{"compound": "monoclinic calcium vanadium oxide CaV₄O₁₀", "space_group": "Pm, monoclinic", "system": "Ti substitutional on vanadium (site 2 of 4), substitution level 1/8", "method": "DFT-r2SCAN", "density of states within about 0.4 eV of the Fermi energy [states/eV per atom]": 0.176, "spin polarization P close to the Fermi level [%]": -2.25, "net μ_spin per cell [μB]": 0.198, "maximum site-projected spin moment [μB]": 0.603}
{"compound": "hexagonal FeCo₉ intermetallic", "space_group": "P6̄m2, hexagonal", "method": "revTPSS", "density of states within about 0.4 eV of the Fermi energy [states/eV per atom]": 0.943, "spin polarization P close to the Fermi level [%]": -62.68, "maximum site-projected spin moment [μB]": 2.456}
{"compound": "trigonal barium rhodium antimonide Ba₆RhSb₂", "space_group": "P31m, trigonal", "system": "neutral Sb self-interstitial, 27-site supercell", "method": "DFT-HSE06", "density of states within about 0.4 eV of the Fermi energy [states/eV per atom]": 0.566}
{"compound": "Ca2Au3InGa4", "space_group": "P-4m2", "system": "Cd substituting for Ga (site 1 of 3), 25% Cd", "method": "DFT-HSE06", "density of states within about 0.4 eV of the Fermi energy [states/eV per atom]": 0.357}
{"compound": "rhombohedral CoNi intermetallic", "space_group": "R3̄m, rhombohedral", "system": "Cu substitutional on Co, x_Cu = 12.5%", "method": "DFT-PBEsol", "density of states within about 0.4 eV of the Fermi energy [states/eV per atom]": 1.228, "spin polarization P close to the Fermi level [%]": -61.69, "net μ_spin per cell [μB]": 15.94, "maximum site-projected spin moment [μB]": 1.664}
{"compound": "Bi2Te3-type In2Te3", "space_group": "R-3m", "method": "r2SCAN+rVV10", "density of states within about 0.4 eV of the Fermi energy [states/eV per atom]": 0.293}
{"compound": "rhombohedral Mg₄Pt₂Ag intermetallic", "space_group": "R3̄m, rhombohedral", "system": "neutral H interstitial, 28-site supercell", "method": "DFT-PBEsol", "density of states within about 0.4 eV of the Fermi energy [states/eV per atom]": 0.328}
{"compound": "ScAgCuAl", "space_group": "F-43m", "system": "neutral Ag-on-Al antisite, 32-atom cell", "method": "DFT-r2SCAN", "density of states within about 0.4 eV of the Fermi energy [states/eV per atom]": 0.414}
{"compound": "monoclinic gold indium tin antimonide Au₄In₃Sn₃Sb₂", "space_group": "Cm, monoclinic", "system": "neutral antisite Sb on the Au sublattice (next to 5 In and 3 Sb), 36-site supercell", "method": "mBEEF", "density of states within about 0.4 eV of the Fermi energy [states/eV per atom]": 0.399}
{"compound": "tetragonal YCo₂SiP", "space_group": "I4mm, tetragonal", "method": "OFR2", "density of states within about 0.4 eV of the Fermi energy [states/eV per atom]": 0.588, "spin polarization P close to the Fermi level [%]": 24.02, "maximum site-projected spin moment [μB]": 0.346}
{"compound": "Sc2Pd2Sn", "space_group": "P4/mbm", "method": "DFT-r2SCAN", "density of states within about 0.4 eV of the Fermi energy [states/eV per atom]": 0.548}
{"compound": "orthorhombic ScTa₆Nb₂ intermetallic", "space_group": "Immm, orthorhombic", "method": "r2SCAN-L", "density of states within about 0.4 eV of the Fermi energy [states/eV per atom]": 1.387}